Relaxed structures from a DFT study of these cases, among others:
- a parallel bilayer of CdI2-type ZnBr2 on SnS2 in AbC AbC stacking; sites lettered from the bottom, anions in capitals, strained to a common lattice
- a parallel bilayer of CdI2-type ZnBr2 on SnS2 in AbC BcA stacking; sites lettered from the bottom, anions in capitals, strained to a common lattice
- a parallel bilayer of CdI2-type ZnBr2 on SnS2 midway between AbC AbC and AbC BcA stacking; sites lettered from the bottom, anions in capitals, strained to a common lattice
- a parallel bilayer of CdI2-type ZnBr2 on SnS2 in AbC CaB stacking; sites lettered from the bottom, anions in capitals, strained to a common lattice
- a parallel bilayer of CdI2-type ZnBr2 on SnS2 sliding from AbC AbC to AbC BcA stacking; sites lettered from the bottom, anions in capitals, strained to a common lattice
- a parallel bilayer of CdI2-type ZnBr2 on SnS2 with its upper layer shifted 1/6 of the cell's long diagonal from AbC CaB stacking; sites lettered from the bottom, anions in capitals, strained to a common lattice
- a parallel bilayer of CdI2-type ZnBr2 on SnS2 with its upper layer shifted 5/12 of the cell's long diagonal from AbC CaB stacking; sites lettered from the bottom, anions in capitals, strained to a common lattice
- a parallel bilayer of CdI2-type ZnBr2 on SnS2 with its upper layer shifted 7/12 of the cell's long diagonal from AbC CaB stacking; sites lettered from the bottom, anions in capitals, strained to a common lattice

They can include metastable forms, forms that only their symmetry keeps from distorting, and reference structures, such as a clean host or a free molecule. Many lattices were held, and may come from another functional.

A free-standing sheet (2 Br and 1 Zn atoms), relaxed in r2SCAN+rVV10:
3
Lattice="3.1877 -1.8404 0 3.1877 1.8404 0 0 0 17" pbc="T T F"
Br 0 0 7.004
Zn 2.125 0 8.5
Br 4.25 0 9.996

A free-standing sheet (2 Br, 2 S, 1 Sn and 1 Zn atoms), relaxed in r2SCAN+rVV10:
6
Lattice="3.1876 -1.8404 0 3.1876 1.8404 0 0 0 24" pbc="T T F"
S 0 0 7.136
Sn 2.125 0 8.595
S 4.25 0 10.054
Br 4.25 0 13.871
Zn 0 0 15.368
Br 2.125 0 16.863

A free-standing sheet (2 Br, 2 S, 1 Sn and 1 Zn atoms), relaxed in r2SCAN+rVV10 with the layers' lateral shift held:
6
Lattice="3.1876 -1.8404 0 3.1876 1.8404 0 0 0 24" pbc="T T F"
S 0.005 0 7.269
Sn 2.128 0 8.728
S 4.243 0 10.187
Br 5.33 0 13.739
Zn 1.058 0 15.235
Br 3.175 0 16.731

A free-standing sheet (2 Br, 2 S, 1 Sn and 1 Zn atoms), relaxed in r2SCAN+rVV10:
6
Lattice="3.1876 -1.8404 0 3.1876 1.8404 0 0 0 24" pbc="T T F"
S 0 0 7.449
Sn 2.125 0 8.907
S 4.25 0 10.366
Br 0 0 13.56
Zn 2.125 0 15.055
Br 4.25 0 16.551

A free-standing sheet (2 Br, 2 S, 1 Sn and 1 Zn atoms), relaxed in r2SCAN+rVV10 with the layers' lateral shift held:
6
Lattice="3.1876 -1.8404 0 3.1876 1.8404 0 0 0 24" pbc="T T F"
S 6.372 0 7.414
Sn 2.123 0 8.872
S 4.255 0 10.331
Br 0.522 0 13.595
Zn 2.659 0 15.09
Br 4.788 0 16.586

A free-standing sheet (2 Br, 2 S, 1 Sn and 1 Zn atoms), relaxed in r2SCAN+rVV10 with the layers' lateral shift held:
6
Lattice="3.1876 -1.8404 0 3.1876 1.8404 0 0 0 24" pbc="T T F"
S 6.373 0 7.388
Sn 2.124 0 8.846
S 4.253 0 10.305
Br 1.059 0 13.621
Zn 3.189 0 15.116
Br 5.315 0 16.612

A free-standing sheet (2 Br, 2 S, 1 Sn and 1 Zn atoms), relaxed in r2SCAN+rVV10 with the layers' lateral shift held:
6
Lattice="3.1876 -1.8404 0 3.1876 1.8404 0 0 0 24" pbc="T T F"
S 0 0 7.406
Sn 2.125 0 8.864
S 4.25 0 10.323
Br 1.596 0 13.604
Zn 3.718 0 15.098
Br 5.842 0 16.594

A free-standing sheet (2 Br, 2 S, 1 Sn and 1 Zn atoms), relaxed in r2SCAN+rVV10:
6
Lattice="3.1876 -1.8404 0 3.1876 1.8404 0 0 0 24" pbc="T T F"
S 0 0 7.436
Sn 2.125 0 8.894
S 4.25 0 10.353
Br 2.125 0 13.574
Zn 4.25 0 15.068
Br 0 0 16.564

A free-standing sheet (2 Br, 2 S, 1 Sn and 1 Zn atoms), relaxed in r2SCAN+rVV10 with the layers' lateral shift held:
6
Lattice="3.1876 -1.8404 0 3.1876 1.8404 0 0 0 24" pbc="T T F"
S 6.372 0 7.264
Sn 2.123 0 8.723
S 4.256 0 10.182
Br 3.174 0 13.744
Zn 5.317 0 15.24
Br 1.072 0 16.736

A free-standing sheet (2 Br and 1 Zn atoms), relaxed in rev-vdW-DF2:
3
Lattice="3.2061 -1.851 0 3.2061 1.851 0 0 0 17" pbc="T T F"
Br 0 0 6.992
Zn 2.137 0 8.5
Br 4.275 0 10.008

A free-standing sheet (2 Br, 2 S, 1 Sn and 1 Zn atoms), relaxed in rev-vdW-DF2:
6
Lattice="3.2061 -1.851 0 3.2061 1.851 0 0 0 24" pbc="T T F"
S 0 0 7.14
Sn 2.137 0 8.618
S 4.275 0 10.097
Br 4.275 0 13.842
Zn 0 0 15.352
Br 2.137 0 16.86

A free-standing sheet (2 Br, 2 S, 1 Sn and 1 Zn atoms), relaxed in rev-vdW-DF2 with the layers' lateral shift held:
6
Lattice="3.2061 -1.851 0 3.2061 1.851 0 0 0 24" pbc="T T F"
S 0.006 0 7.271
Sn 2.141 0 8.749
S 4.266 0 10.228
Br 5.367 0 13.71
Zn 1.061 0 15.22
Br 3.19 0 16.729

A free-standing sheet (2 Br, 2 S, 1 Sn and 1 Zn atoms), relaxed in rev-vdW-DF2:
6
Lattice="3.2061 -1.851 0 3.2061 1.851 0 0 0 24" pbc="T T F"
S 0 0 7.455
Sn 2.137 0 8.933
S 4.275 0 10.412
Br 0 0 13.528
Zn 2.137 0 15.036
Br 4.275 0 16.544

A free-standing sheet (2 Br, 2 S, 1 Sn and 1 Zn atoms), relaxed in rev-vdW-DF2 with the layers' lateral shift held:
6
Lattice="3.2061 -1.851 0 3.2061 1.851 0 0 0 24" pbc="T T F"
S 6.408 0 7.42
Sn 2.135 0 8.898
S 4.281 0 10.377
Br 0.52 0 13.562
Zn 2.676 0 15.071
Br 4.819 0 16.58

A free-standing sheet (2 Br, 2 S, 1 Sn and 1 Zn atoms), relaxed in rev-vdW-DF2 with the layers' lateral shift held:
6
Lattice="3.2061 -1.851 0 3.2061 1.851 0 0 0 24" pbc="T T F"
S 6.409 0 7.384
Sn 2.136 0 8.862
S 4.279 0 10.341
Br 1.062 0 13.598
Zn 3.208 0 15.107
Br 5.348 0 16.615

A free-standing sheet (2 Br, 2 S, 1 Sn and 1 Zn atoms), relaxed in rev-vdW-DF2 with the layers' lateral shift held:
6
Lattice="3.2061 -1.851 0 3.2061 1.851 0 0 0 24" pbc="T T F"
S 0 0 7.402
Sn 2.138 0 8.879
S 4.275 0 10.358
Br 1.604 0 13.581
Zn 3.74 0 15.089
Br 5.877 0 16.598

A free-standing sheet (2 Br, 2 S, 1 Sn and 1 Zn atoms), relaxed in rev-vdW-DF2:
6
Lattice="3.2061 -1.851 0 3.2061 1.851 0 0 0 24" pbc="T T F"
S 0 0 7.43
Sn 2.137 0 8.907
S 4.275 0 10.386
Br 2.137 0 13.554
Zn 4.275 0 15.061
Br 0 0 16.57

A free-standing sheet (2 Br, 2 S, 1 Sn and 1 Zn atoms), relaxed in rev-vdW-DF2 with the layers' lateral shift held:
6
Lattice="3.2061 -1.851 0 3.2061 1.851 0 0 0 24" pbc="T T F"
S 6.409 0 7.264
Sn 2.135 0 8.741
S 4.281 0 10.22
Br 3.189 0 13.718
Zn 5.349 0 15.227
Br 1.08 0 16.736

A free-standing sheet (2 Br and 1 Zn atoms), relaxed in optB86b-vdW:
3
Lattice="3.1993 -1.8471 0 3.1993 1.8471 0 0 0 17" pbc="T T F"
Br 0 0 6.991
Zn 2.133 0 8.5
Br 4.266 0 10.009

A free-standing sheet (2 Br, 2 S, 1 Sn and 1 Zn atoms), relaxed in optB86b-vdW:
6
Lattice="3.1993 -1.8471 0 3.1993 1.8471 0 0 0 24" pbc="T T F"
S 0 0 7.143
Sn 2.133 0 8.622
S 4.266 0 10.102
Br 4.266 0 13.838
Zn 0 0 15.348
Br 2.133 0 16.857

A free-standing sheet (2 Br, 2 S, 1 Sn and 1 Zn atoms), relaxed in optB86b-vdW with the layers' lateral shift held:
6
Lattice="3.1993 -1.8471 0 3.1993 1.8471 0 0 0 24" pbc="T T F"
S 0.006 0 7.272
Sn 2.136 0 8.751
S 4.256 0 10.231
Br 5.355 0 13.709
Zn 1.059 0 15.219
Br 3.183 0 16.728

A free-standing sheet (2 Br, 2 S, 1 Sn and 1 Zn atoms), relaxed in optB86b-vdW:
6
Lattice="3.1993 -1.8471 0 3.1993 1.8471 0 0 0 24" pbc="T T F"
S 0 0 7.451
Sn 2.133 0 8.93
S 4.266 0 10.41
Br 0 0 13.531
Zn 2.133 0 15.039
Br 4.266 0 16.548

A free-standing sheet (2 Br, 2 S, 1 Sn and 1 Zn atoms), relaxed in optB86b-vdW with the layers' lateral shift held:
6
Lattice="3.1993 -1.8471 0 3.1993 1.8471 0 0 0 24" pbc="T T F"
S 6.395 0 7.417
Sn 2.131 0 8.896
S 4.272 0 10.376
Br 0.519 0 13.564
Zn 2.67 0 15.073
Br 4.809 0 16.582

A free-standing sheet (2 Br, 2 S, 1 Sn and 1 Zn atoms), relaxed in optB86b-vdW with the layers' lateral shift held:
6
Lattice="3.1993 -1.8471 0 3.1993 1.8471 0 0 0 24" pbc="T T F"
S 6.396 0 7.383
Sn 2.132 0 8.862
S 4.27 0 10.342
Br 1.06 0 13.598
Zn 3.201 0 15.108
Br 5.337 0 16.616

A free-standing sheet (2 Br, 2 S, 1 Sn and 1 Zn atoms), relaxed in optB86b-vdW with the layers' lateral shift held:
6
Lattice="3.1993 -1.8471 0 3.1993 1.8471 0 0 0 24" pbc="T T F"
S 0 0 7.4
Sn 2.133 0 8.879
S 4.265 0 10.358
Br 1.601 0 13.582
Zn 3.732 0 15.091
Br 5.864 0 16.6

A free-standing sheet (2 Br, 2 S, 1 Sn and 1 Zn atoms), relaxed in optB86b-vdW:
6
Lattice="3.1993 -1.8471 0 3.1993 1.8471 0 0 0 24" pbc="T T F"
S 0 0 7.428
Sn 2.133 0 8.907
S 4.266 0 10.386
Br 2.133 0 13.555
Zn 4.266 0 15.063
Br 0 0 16.571

A free-standing sheet (2 Br, 2 S, 1 Sn and 1 Zn atoms), relaxed in optB86b-vdW with the layers' lateral shift held:
6
Lattice="3.1993 -1.8471 0 3.1993 1.8471 0 0 0 24" pbc="T T F"
S 6.395 0 7.264
Sn 2.13 0 8.743
S 4.272 0 10.223
Br 3.182 0 13.717
Zn 5.338 0 15.227
Br 1.078 0 16.736

A free-standing sheet (2 Br and 1 Zn atoms), relaxed in LDA:
3
Lattice="3.1863 -1.8268 0 3.1863 1.8268 0 0 0 17" pbc="T T F"
Br 6.372 0 7.042
Zn 2.124 0 8.5
Br 4.249 0 9.958

A free-standing sheet (2 Br and 1 Zn atoms), relaxed in LDA:
3
Lattice="3.1461 -1.8164 0 3.1461 1.8164 0 0 0 17" pbc="T T F"
Br 0 0 7.029
Zn 2.097 0 8.5
Br 4.195 0 9.971

A free-standing sheet (2 Br, 2 S, 1 Sn and 1 Zn atoms), relaxed in LDA:
6
Lattice="3.1461 -1.8164 0 3.1461 1.8164 0 0 0 24" pbc="T T F"
S 0 0 7.21
Sn 2.097 0 8.676
S 4.195 0 10.144
Br 4.195 0 13.845
Zn 0 0 15.318
Br 2.097 0 16.789

A free-standing sheet (2 Br, 2 S, 1 Sn and 1 Zn atoms), relaxed in LDA with the layers' lateral shift held:
6
Lattice="3.1461 -1.8164 0 3.1461 1.8164 0 0 0 24" pbc="T T F"
S 0.004 0 7.348
Sn 2.1 0 8.814
S 4.188 0 10.281
Br 5.257 0 13.707
Zn 1.044 0 15.181
Br 3.137 0 16.652

A free-standing sheet (2 Br, 2 S, 1 Sn and 1 Zn atoms), relaxed in LDA:
6
Lattice="3.1461 -1.8164 0 3.1461 1.8164 0 0 0 24" pbc="T T F"
S 0 0 7.562
Sn 2.097 0 9.028
S 4.195 0 10.496
Br 0 0 13.493
Zn 2.097 0 14.966
Br 4.195 0 16.437

A free-standing sheet (2 Br, 2 S, 1 Sn and 1 Zn atoms), relaxed in LDA with the layers' lateral shift held:
6
Lattice="3.1461 -1.8164 0 3.1461 1.8164 0 0 0 24" pbc="T T F"
S 6.289 0 7.526
Sn 2.095 0 8.991
S 4.2 0 10.46
Br 0.513 0 13.53
Zn 2.625 0 15.003
Br 4.727 0 16.474

A free-standing sheet (2 Br, 2 S, 1 Sn and 1 Zn atoms), relaxed in LDA with the layers' lateral shift held:
6
Lattice="3.1461 -1.8164 0 3.1461 1.8164 0 0 0 24" pbc="T T F"
S 6.29 0 7.483
Sn 2.096 0 8.948
S 4.199 0 10.416
Br 1.042 0 13.573
Zn 3.148 0 15.046
Br 5.248 0 16.517

A free-standing sheet (2 Br, 2 S, 1 Sn and 1 Zn atoms), relaxed in LDA with the layers' lateral shift held:
6
Lattice="3.1461 -1.8164 0 3.1461 1.8164 0 0 0 24" pbc="T T F"
S 6.292 0 7.505
Sn 2.098 0 8.97
S 4.195 0 10.437
Br 1.573 0 13.552
Zn 3.67 0 15.024
Br 5.768 0 16.495

A free-standing sheet (2 Br, 2 S, 1 Sn and 1 Zn atoms), relaxed in LDA:
6
Lattice="3.1461 -1.8164 0 3.1461 1.8164 0 0 0 24" pbc="T T F"
S 0 0 7.533
Sn 2.097 0 8.998
S 4.195 0 10.465
Br 2.097 0 13.525
Zn 4.195 0 14.996
Br 0 0 16.467

A free-standing sheet (2 Br, 2 S, 1 Sn and 1 Zn atoms), relaxed in LDA with the layers' lateral shift held:
6
Lattice="3.1461 -1.8164 0 3.1461 1.8164 0 0 0 24" pbc="T T F"
S 6.29 0 7.34
Sn 2.096 0 8.805
S 4.199 0 10.273
Br 3.137 0 13.716
Zn 5.247 0 15.19
Br 1.054 0 16.66

A free-standing sheet (2 Br, 2 S, 1 Sn and 1 Zn atoms), relaxed in r2SCAN+rVV10 with the layers' lateral shift held:
6
Lattice="3.1876 -1.8404 0 3.1876 1.8404 0 0 0 24" pbc="T T F"
S 3.186 1.836 7.333
Sn 2.124 -0.002 8.792
S 4.252 0.007 10.251
Br 1.059 0.448 13.676
Zn 3.189 0.464 15.171
Br 5.316 0.468 16.667
